Task: estimate the r2SCAN result for AlFe₂Rh₄Zn [P4/mmm, no. 123].
Answer: 3p orbital population per Al atom (occupied states) 2.3 and Al 3p-band center vs. EF (occupied states) -4.01 eV

Q: What does r2SCAN give for ordered V₂Ga₀.₅Al₀.₅N [P6̄m2, no. 187]?
A: The 3p orbital population per Al atom (occupied states) is 2.3, the Al 3p-band center vs. EF (occupied states) is -3.66 eV, the 2p orbital population per N atom (occupied states) is 4.1 and the N 2p-band center vs. EF (occupied states) is -6.40 eV.

Task: estimate the r2SCAN result for KS₂Sc [R3̄m, no. 166].
Answer: 3p orbital population per K atom (occupied states) 6.0, occupied K 3p band centre relative to the VBM -13.23 eV, 3d orbital population per Sc atom (occupied states) 1.6, 3p orbital population per S atom (occupied states) 5.0 and occupied S 3p band centre relative to the VBM -1.83 eV

Task: estimate the r2SCAN result for Ag4AsSe3 [Cc].
Answer: 4d orbital population per Ag atom (occupied states) 9.8, Ag 4d-band center vs. EF (occupied states) -4.36 eV, 4s orbital population per As atom (occupied states) 1.8, As 4s-band center vs. EF (occupied states) -10.80 eV, 4p orbital population per As atom (occupied states) 3.1 and As 4p-band center vs. EF (occupied states) -3.76 eV

Task: estimate the r2SCAN result for AuHf₂Si₂ [P4/mbm, no. 127].
Answer: 5d orbital population per Hf atom (occupied states) 3.4, Hf 5d-band center vs. EF (occupied states) -3.19 eV, 5d orbital population per Au atom (occupied states) 9.5, Au 5d-band center vs. EF (occupied states) -6.11 eV, 3p orbital population per Si atom (occupied states) 3.0 and Si 3p-band center vs. EF (occupied states) -4.65 eV

Task: estimate the r2SCAN result for HgCd(SeCN)4 [I-4].
Answer: 2p orbital population per N atom (occupied states) 3.8, occupied N 2p band centre relative to the VBM -3.98 eV, 4p orbital population per Se atom (occupied states) 4.2 and occupied Se 4p band centre relative to the VBM -1.85 eV

Task: estimate the r2SCAN result for AuGeLaZn₂ [Imm2, no. 44].
Answer: 5d orbital population per La atom (occupied states) 2.5, La 5d-band center vs. EF (occupied states) -2.31 eV, 4f orbital population per La atom (occupied states) 0.2, La 4f-band center vs. EF (occupied states) -1.80 eV, 5d orbital population per Au atom (occupied states) 9.6 and Au 5d-band center vs. EF (occupied states) -4.94 eV

Task: estimate the r2SCAN result for F₅Na₄O₂ [C2/m, no. 12].
Answer: 2p orbital population per O atom (occupied states) 3.5, occupied O 2p band centre relative to the VBM -6.90 eV, 2p orbital population per F atom (occupied states) 5.7 and occupied F 2p band centre relative to the VBM -1.31 eV

Task: estimate the r2SCAN result for O₄Sr₅ [I4/m, no. 87].
Answer: 2p orbital population per O atom (occupied states) 5.4 and occupied O 2p band centre relative to the VBM -4.56 eV

Q: What does r2SCAN+U give for Cl₆NpRbSr [P3̄1c, no. 163]?
A: The 4p orbital population per Rb atom (occupied states) is 6.0, the occupied Rb 4p band centre relative to the VBM is -10.29 eV, the 6d orbital population per Np atom (occupied states) is 1.6, the 5f orbital population per Np atom (occupied states) is 4.2, the occupied Np 5f band centre relative to the VBM is -0.21 eV and the 3p orbital population per Cl atom (occupied states) is 5.6.

Q: What does r2SCAN+rVV10 give for BaPb₅Te₆ [C2/m, no. 12]?
A: The 5p orbital population per Ba atom (occupied states) is 6.0, the occupied Ba 5p band centre relative to the VBM is -12.95 eV, the 6s orbital population per Pb atom (occupied states) is 2.0, the occupied Pb 6s band centre relative to the VBM is -7.30 eV, the 6p orbital population per Pb atom (occupied states) is 1.8 and the 5s orbital population per Te atom (occupied states) is 1.8.

Q: What does r2SCAN give for Ba₂Nb₂O₁₀Te [Pbca, no. 61]?
A: The 5p orbital population per Te atom (occupied states) is 1.2, the occupied Te 5p band centre relative to the VBM is -5.01 eV, the 2p orbital population per O atom (occupied states) is 5.0 and the occupied O 2p band centre relative to the VBM is -1.80 eV.

Task: estimate the r2SCAN+rVV10 result for C₁₆H₁₅NO₃S₂ [P1̄, no. 2].
Answer: 2p orbital population per N atom (occupied states) 3.7, occupied N 2p band centre relative to the VBM -5.98 eV, 3p orbital population per S atom (occupied states) 2.6 and occupied S 3p band centre relative to the VBM -5.07 eV

Task: estimate the r2SCAN result for Au₂RhZn₃Zr₃ [P6̄2m, no. 189].
Answer: 3d orbital population per Zn atom (occupied states) 9.9 and Zn 3d-band center vs. EF (occupied states) -7.28 eV

Q: What does r2SCAN+rVV10 give for C₇H₁₂N₂O₂ [P1̄, no. 2]?
A: The 2p orbital population per N atom (occupied states) is 3.9 and the occupied N 2p band centre relative to the VBM is -4.94 eV.

Q: What does r2SCAN+U give for CoF₆Na₂Ni [P2₁/c, no. 14]?
A: The 3d orbital population per Ni atom (occupied states) is 8.2, the occupied Ni 3d band centre relative to the VBM is -2.56 eV, the 3d orbital population per Co atom (occupied states) is 7.1, the occupied Co 3d band centre relative to the VBM is -2.16 eV, the 2p orbital population per F atom (occupied states) is 5.8 and the occupied F 2p band centre relative to the VBM is -3.87 eV.

Q: What does r2SCAN give for Ag₂Au₇Ga₂ [Immm, no. 71]?
A: The 4d orbital population per Ag atom (occupied states) is 9.9, the Ag 4d-band center vs. EF (occupied states) is -4.59 eV, the 5d orbital population per Au atom (occupied states) is 9.7, the Au 5d-band center vs. EF (occupied states) is -4.62 eV, the 4s orbital population per Ga atom (occupied states) is 1.4 and the Ga 4s-band center vs. EF (occupied states) is -6.89 eV.

Task: estimate the r2SCAN+rVV10 result for CrPS₃Se [C2/m, no. 12].
Answer: 3d orbital population per Cr atom (occupied states) 4.7, occupied Cr 3d band centre relative to the VBM -2.02 eV, 3p orbital population per P atom (occupied states) 2.8, 4p orbital population per Se atom (occupied states) 4.3, occupied Se 4p band centre relative to the VBM -3.01 eV and 3p orbital population per S atom (occupied states) 4.5

Task: estimate the r2SCAN result for Ge₂RhZr₂ [C2/m, no. 12].
Answer: 4d orbital population per Zr atom (occupied states) 3.0, Zr 4d-band center vs. EF (occupied states) -2.25 eV, 4d orbital population per Rh atom (occupied states) 8.4, Rh 4d-band center vs. EF (occupied states) -3.07 eV, 4s orbital population per Ge atom (occupied states) 1.3 and Ge 4s-band center vs. EF (occupied states) -9.49 eV

Task: estimate the r2SCAN result for CoAuSnSe3 [Cmcm].
Answer: 5p orbital population per Sn atom (occupied states) 2.1, 4p orbital population per Se atom (occupied states) 4.5 and Se 4p-band center vs. EF (occupied states) -3.42 eV

Q: What does r2SCAN give for CrFe₂Pt₉ [P4/mmm, no. 123]?
A: The 3d orbital population per Cr atom (occupied states) is 4.9, the Cr 3d-band center vs. EF (occupied states) is -1.97 eV, the 3d orbital population per Fe atom (occupied states) is 6.4, the Fe 3d-band center vs. EF (occupied states) is -4.13 eV, the 5d orbital population per Pt atom (occupied states) is 9.0 and the Pt 5d-band center vs. EF (occupied states) is -3.67 eV.

Q: What does r2SCAN give for LaO₉V₃ [C222₁, no. 20]?
A: The 2p orbital population per O atom (occupied states) is 4.7 and the occupied O 2p band centre relative to the VBM is -2.20 eV.

Task: estimate the r2SCAN result for AlNb₆W [Amm2, no. 38].
Answer: 4d orbital population per Nb atom (occupied states) 4.3, Nb 4d-band center vs. EF (occupied states) -1.82 eV, 5d orbital population per W atom (occupied states) 4.9, W 5d-band center vs. EF (occupied states) -1.98 eV, 3p orbital population per Al atom (occupied states) 2.3 and Al 3p-band center vs. EF (occupied states) -2.56 eV

Q: What does r2SCAN give for La₃LiS₇Sn [P6₃, no. 173]?
A: The 5d orbital population per La atom (occupied states) is 1.7, the 4f orbital population per La atom (occupied states) is 0.2, the occupied La 4f band centre relative to the VBM is -1.32 eV, the 5s orbital population per Sn atom (occupied states) is 1.1, the occupied Sn 5s band centre relative to the VBM is -8.28 eV and the 5p orbital population per Sn atom (occupied states) is 2.0.